Computed values

Formula; Symmetry; Case; experiment; Theory; Remark; Electron affinity [eV]
GeSi3; P3m1; (11-20) surface, 15.6 Å film, hydrogen-capped; -; DFT (PBEsol); -; 3.59
Pb2SSe; P4/nmm; (100) surface, 6.4 Å film; -; r2SCAN meta-GGA; -; 3.83
In6Te5S; -; free-standing 2D crystal; -; DFT (PBEsol); doubtful; 3.92
HfZrS2Se2; No. 8; free-standing 2D crystal, 2-layer stack; -; HSE06@PBE; doubtful; 4.82
ZrO2 (zirconium dioxide); No. 29; (100) surface, slab thickness = 7.9 Å; ZrO2 (phase not stated): electron affinity = 2.5 eV; DFT (PBEsol); -; 3.75
LiI; Fm-3m; (001) surface, 5.9 Å film; LiI (Fm-3m): electron affinity = 1.4 eV; DFT (PBEsol); -; 1.89
B4N3P; No. 166; free-standing 2D crystal, 2-layer stack; -; r2SCAN+D3(BJ); -; 2.92
MgO (magnesium oxide); -; film with its surfaces parallel to the (10-10) planes, with a thickness of about 12 Å; -; WC; -; 1.87
zinc blende cadmium oxide(110) surface; -; slab thickness = 10.6 Å; -; HSE06 hybrid DFT; -; 5.09
Cd2ZnS2Se(010) surface; No. 44; slab thickness = 12.1 Å; -; PBEsol+D3(BJ); -; 4.31
Si2AsP; -; free-standing 2D crystal; -; DFT-LDA; doubtful; 4.01
AuBr (gold(I) bromide); -; Te-on-Br substitution in a sheet, x_Te = 5.56%; -; DFT (PBEsol); doubtful: the cells may differ in a second way, such as a distortion that only some of them made, so their differences needn't come from the stated change; 5.08
HfS2 (hafnium disulfide); -; free-standing 2D crystal; -; DFT (PBEsol); -; 5.18
Bi3SbTe6; Cm; sheet, 1 layer; -; DFT-LDA; -; 4.35
InAlPAs; R3m; (11-20) surface, 6.2 Å film; -; HSE06@PBE; -; 4.53
MgHgZnTe3(11-20) surface; No. 156; slab thickness = 4.5 Å; -; DFT (PBEsol); -; 3.35
wurtzite zinc selenide(10-10) surface; No. 186; slab thickness = 3.4 Å; ZnSe (F-43m): electron affinity = 4.09 eV (300 K); HSE06@PBE; -; 3.10
ZrMo2O8; P-3m1; sheet, 1 layer; -; HSE06@PBE; -; 4.89
LiTaO3 (lithium tantalate); No. 63; (100) surface, slab thickness = 6.6 Å; -; DFT-LDA; -; 3.95
ZnSiN2 (zinc silicon nitride); No. 160; (11-20) surface, slab thickness = 9.2 Å; -; HSE03; -; 3.91
Sc2Ge2S5; No. 164; free-standing 2D crystal, 2-layer stack; -; rev-vdW-DF2; -; 5.19
In3PAsSb(010) surface; No. 8; slab thickness = 8.9 Å; -; SCAN; -; 3.91
GeSiCSn; R3m; (11-20) surface, 3.7 Å film; -; DFT (PBEsol); -; 4.12
pyrite-type magnesium ditelluride(111) surface; -; slab thickness = 12.3 Å; -; HSE06 hybrid DFT; -; 4.68
theta-aluminum oxide(001) surface; No. 12; slab thickness = 5.5 Å; Al2O3 (amorphous): electron affinity = 3 eV; DFT (PBE); -; 3.61
Hg4ZnS5(11-20) surface; No. 160; slab thickness = 6.2 Å; -; DFT-LDA; -; 4.82
WMoTe2Se2; -; free-standing 2D crystal; -; DFT (PBEsol); -; 3.62
alpha-germanium telluride(11-20) surface; -; slab thickness = 10.4 Å; GeTe (R3m): electron affinity = 4.2 eV (2e+20 carriers per cm³, from Al-Al2O3-GeTe junction, tunnelling); DFT (PBEsol); -; 4.29
Bi2Sb2STeSe4; No. 6; free-standing 2D crystal, 2-layer stack; -; DFT-LDA; doubtful; 5.38
In2Al3P2As3(11-20) surface; No. 160; slab thickness = 8.1 Å; -; PBE+D3(BJ); -; 3.99
B2CS; -; free-standing 2D crystal; -; DFT-LDA; doubtful; 3.44
romarchite (tin monoxide); -; free-standing 2D crystal, 1 ML; SnO (P4/nmm): electron affinity = 3.8 eV (printed film about 4 nm thick, UPS); DFT-LDA; -; 2.46